[DFT (r2SCAN)] Hf3Al2 [No. 136], (201) facet: surface formation energy = 2.15 J m-2
[strained cells' levels (r²SCAN, without spin-orbit coupling)] GaS2 [No. 2], temperature: 900, bands: hse06, carriers: electrons, doping: 19: deformation potential Ξ of the conduction band = 3.3 eV
[DFT (r2SCAN)] Li2Ba2In [No. 127]: compression modulus = 16 GPa
[r²SCAN+rVV10] ordered InSb0.5As0.5 [No. 122]: formation enthalpy = -0.27 eV per atom
[DFT (r2SCAN)] ScVO2(SeO3)2 [P21/c], temperature: 900, carriers: electrons, doping: 19: polar optical phonon (POP) fraction of intrinsic electron scattering at 900 K = 44 %, 1/τ_POP (electrons, pure crystal, 900 K) = 240.0 per ps, deformation potential Ξ of the conduction band = 0.8 eV, electronic relative permittivity ε_el provided to AMSET = 3.6, low-frequency dielectric constant used as input to AMSET = 8.8, effective phonon energy for polar optical scattering = 61 meV
[r²SCAN+rVV10] BiSc3Te2 [No. 164]: modulus of rigidity = 36 GPa, Young modulus = 92 GPa
[DFT (r2SCAN)] Ga2Ti7O6 [No. 12]: intrinsic London penetration depth from r²SCAN, with any correction for spin-orbit coupling = 120 nm, clean-limit coherence length (r2SCAN, with any SOC correction) = 791 nm, r2SCAN λ⟨ω²⟩ with spin-orbit correction where applied = 454 meV², ω_ln = 26.9 meV
[phonons at Γ and the response to a field (r²SCAN)] orthorhombic LaTaO4: low-frequency dielectric constant used as input to AMSET = 48.6, effective phonon energy for polar optical scattering = 66 meV
[phonons alone in r²SCAN, at 300 K] La3Bi2Te [No. 71]: electron MFP at 300 K from r²SCAN = 10.9 nm
[DFT (r2SCAN)] Ni7PdSn8 [No. 2]: compression modulus = 124 GPa
[G0W0@HSE06] CaV3O5 [No. 63], start: HSE06: HSE06+G0W0 band gap = 1.06 eV, smallest same-spin direct gap from G0W0 on top of HSE06 = 1.08 eV, CBM spin splitting ΔE_CBM (G₀W₀/HSE06) = 0.00 eV, exchange splitting of the valence band maximum from G0W0 on top of HSE06 = 0.00 eV
[linear response in r²SCAN] TiCuAl2 [No. 123]: electron-phonon coupling parameter λ_el-ph = 0.192
[PBEsol+DMFT at 600 K with a fixed double counting] NdCu3Fe4O12 [No. 204], double counting: fixed, kelvin: 600 (remark: 4f levels left out): DMFT magnetic-ion character of the band-edge states (lesser of the two edge values, 0 if there is no gap or a broad band defines it) = 0.00 %
[r²SCAN+rVV10] In2As2Te5 [P-3m1]: net magnetic moment μ = 0.00 Bohr magnetons per atom
[DFT (r2SCAN)] Ga2As2Te5 [P-3m1]: width of the hyperbolic energy window = 0.00 eV, chroma C* = 3, L* = 86, red–green coordinate a* = 2, yellowness (b*) = -2, minimum plasma energy over polarizations = 2.78 eV
[DFT (r2SCAN)] Ti4MoC4N [R-3m]: net magnetic moment μ = 0.00 Bohr magnetons per atom
[r²SCAN+rVV10] ordered Mg0.75Cd0.25Te [No. 215]: calculated Kane parameter E_p for the transition across the lowest direct bandgap = 10.29 eV
[DFT (r2SCAN)] TaNb2WS8 [No. 44]: reflectance contrast between polarisations at 633 nm = 7 points
[DFT (r2SCAN)] BaGe5 [No. 74]: calculated band gap E_g = 0.00 eV
[DFT (r2SCAN)] TiO(SO4) [No. 15]: calculated band gap E_g = 3.08 eV
[DFT (r2SCAN)] zinc-blende BePo [F-43m]: lattice contribution to the thermal conductivity at 300 K, maximized over direction (Boltzmann equation, r2SCAN functional) = 48.78 W/(m K)
[DFT (r2SCAN)] RhPd2Be3 [No. 123]: plasma frequency anisotropy ω_p,mid/ω_p,max along the principal axes = 1, solar absorptance α_s (flat surface) = 40 %, light transmittance τ_v of a layer of thickness 10 nm under daylight illumination = 24 %, plasmonic FOM (−Re ε/Im ε) at 633 nm = 0.10, optical reflectance for 633 nm light = 56 %, reflectance contrast between polarisations at 633 nm = 0 points
[r²SCAN+rVV10] HgNb2Te4 [No. 156]: formation enthalpy = -0.43 eV per atom
[DFT (r2SCAN)] Sc5Mo2 [No. 12]: formation enthalpy = 0.21 eV per atom